Calculated properties

[r²SCAN] tetragonal CsTlClI in P4mm: ΔEf = -1.5 eV per atom
[PBE+D3(BJ)] trigonal GeSi2C2Sn in P3m1 (remark: doubtful: it includes the strain energy of another functional's geometry): ΔEf = 0.5 eV per atom
[GGA-PBE] tetragonal Ba3Sr3GaBiO2 in P-4m2: ΔEf = -1.4 eV per atom
[GGA-PBE] hexagonal TiNbAlC in P-6m2: ΔEf = -0.7 eV per atom
[MACE-MPA-0 (machine-learned potential)] monoclinic Ir3Al4 in C2/m: ΔEf = -0.5 eV per atom
[GGA-PBE] CuPt-ordered InAs0.5Sb0.5: ΔEf = -0.2 eV per atom
[GGA-PBEsol] orthorhombic ordered TaAs0.5P0.5 in Amm2: ΔEf = -0.7 eV per atom
[LDA] tetragonal AlInGa6As8 in I-42m: ΔEf = -0.3 eV per atom
[PET-OMat-S+D3(BJ) (machine-learned potential)] SnSiS2Se2 in Pm, sheet, 1 layer: ΔEf = -0.4 eV per atom
[r²SCAN] rhombohedral BaPb3 in R-3m: ΔEf = -0.5 eV per atom [experiment: formation enthalpy = -42 kcal/mol (298 K)]
[r²SCAN] monoclinic Mg3Zn2Cd3S8 in Pm (remark: doubtful: it includes the strain energy of another functional's geometry): ΔEf = -1.1 eV per atom
[MACE-MPA-0 (machine-learned potential)] tetragonal Sr2HfRuO6 in I4/m: ΔEf = -2.7 eV per atom
[LDA] orthorhombic MgZnSiO4 in Imma (remark: doubtful: it includes the strain energy of another functional's geometry): ΔEf = -2.6 eV per atom
[GGA-PBEsol] rhombohedral YAlO3 in R-3c: ΔEf = -3.4 eV per atom [experiment: YAlO3 (perovskite, Pnma): formation enthalpy = -1813.4 kJ/mol (298 K)]
[r²SCAN] monoclinic RuNiGeSi in P21: ΔEf = -0.4 eV per atom
[r²SCAN] cubic Fe4HfMnO8 in F-43m (remark: not the ground state; doubtful: it includes the strain energy of another functional's geometry): ΔEf = -2.0 eV per atom
[rev-vdW-DF2] monoclinic Sn2SSe2Te in Pm, sheet, 1 layer: ΔEf = -0.2 eV per atom
[GGA-PBEsol] rhombohedral ScGaO3 in R3c: ΔEf = -2.8 eV per atom
[LDA] SbGaSe2Te in Cm: ΔEf = -0.3 eV per atom
[PBEsol+D3(BJ)] corundum-type In2O3 (remark: doubtful: it includes the strain energy of another functional's geometry): ΔEf = -1.7 eV per atom [experiment: formation enthalpy = -925.92 kJ/mol (α, 298 K)]
[GGA-PBEsol] cubic ordered In0.75Ga0.25Sb in P-43m: ΔEf = -0.1 eV per atom
[LDA] trigonal Ge2SbGaSe5 in P3m1 (remark: doubtful: it includes the strain energy of another functional's geometry): ΔEf = -0.2 eV per atom
[revTPSS] Ca8Bi4SO in Cmmm (remark: doubtful: it includes the strain energy of another functional's geometry): ΔEf = -1.4 eV per atom
[PET-OMat-S (machine-learned potential)] HfZrRu2 in Fm-3m: ΔEf = -0.7 eV per atom
[r²SCAN] Ga3Al5Sb7As in P1: ΔEf = -0.3 eV per atom
[r²SCAN] monoclinic Y2ScIn3Al2N8 in Pm (remark: doubtful: it includes the strain energy of another functional's geometry): ΔEf = -1.0 eV per atom
[GGA-PBEsol] monoclinic ordered Cd0.25Zn0.75Te in Pm: ΔEf = -0.4 eV per atom
[LDA] hexagonal NiSe in P63/mmc: ΔEf = -0.3 eV per atom [experiment: NiSe (phase not stated): formation enthalpy = -14.1 kcal/mol, or -0.306 eV/atom (298 K)]
[rSCAN] orthorhombic Bi2SnGeO7 in Imma (remark: doubtful: it includes the strain energy of another functional's geometry): ΔEf = -1.6 eV per atom
[GGA-PBEsol] double perovskite LiSr2ReO6 in I4/m: ΔEf = -2.4 eV per atom
[SevenNet-0 (machine-learned potential)] orthorhombic NbW2 in Fmmm: ΔEf = -0.1 eV per atom
[LDA] Sc2Se2Te in R3m (remark: doubtful: it includes the strain energy of another functional's geometry): ΔEf = -1.6 eV per atom